Simulation summary

Crystal	Space group	Case	Functional	Remark	Result	experiment
dilead trioxide (Pb2O3)	No. 63	-	r²SCAN+SOC	The undoped crystal's own electrons and holes change the coefficient by 10 μV/K or more up to 10¹⁸ per cm³ at 900 K, and the second set's often at heavier doping and lower temperature too. Those values hang on the gap, and on giving electrons and holes the same relaxation time. r2SCAN usually makes a gap too narrow. HSE06 gives these bands a gap of 1.86 eV	a-axis electrical conductivity per relaxation time σ/τ of the undoped material at 600 K 3.8e-05 ×10¹⁸ per Ω m s; intrinsic σ/τ along b at 600 K 4.3e-05 ×10¹⁸ per Ω m s	-
Al2Te5	No. 36	-	r²SCAN+rVV10 and r²SCAN	-	electron-polaron mass m_pol 0.47 m_0	-
Ti2Co2Ir2ZnIn	No. 115	-	r²SCAN+SOC	-	MCA constant -6.11 MJ/m³; E_MCA -2.2 meV per magnetic atom	-
Cs6Cl5	No. 12	-	r²SCAN+rVV10	-	minimum cesium–chlorine bond distance d_min 3.45 Å	-
Y3IrAg	Fmmm	193Ir Mössbauer spectrum	r2SCAN	-	quadrupole splitting (QS) at the Ir site 1.09 mm/s; V_zz at the Ir nucleus 6.44 ×10²¹ V/m²; EFG asymmetry parameter η at the Ir site 0.79	-
Na3PtH4	Cmcm	-	r2SCAN	-	V_zz at the Pt nucleus 29.1 ×10²¹ V/m²; EFG asymmetry parameter η at the Pt site 0.01	-
Hf5Ni2Ir	I4/mcm	193Ir Mössbauer spectrum	r2SCAN	-	quadrupole splitting (QS) at the Ir site -0.42 mm/s; V_zz at the Ir nucleus -2.74 ×10²¹ V/m²; EFG asymmetry parameter η at the Ir site 0.00	-
dodecacalcium hepta-aluminate (Ca12Al14O33)	No. 82	positive charge carriers (holes)	r²SCAN+SOC	The holes are so heavy that they may hop rather than move in bands, which the calculation assumes	thermoelectric power at room temperature and a carrier density of 1e+21 cm⁻³ 113 uV/K	-
I4/mmm NbPd3(001) on Fd-3m ZnGa2O4(100)	-	-	r²SCAN+rVV10	-	interface dipole -0.40 eV	-
Fe4CoIr	No. 12	-	r2SCAN	-	EFG asymmetry parameter η at the Co site 0.65; V_zz at the Ir nucleus -1.63 ×10²¹ V/m²; EFG asymmetry parameter η at the Ir site 0.73	-
Pb2V2O5(SeO3)2	No. 2	on the r2SCAN structure	G₀W₀@PBE	-	calculated E_gap 4.1 eV	Pb2V2O5(SeO3)2 (triclinic): band gap = 2.39 eV
Ni9IrGa2	No. 123	-	r²SCAN+SOC	-	orbital magnetic moment of iridium with spins along c 0.119 Bohr magnetons; Ir orbital magnetic moment (spin quantization axis along a) 0.165 Bohr magnetons	-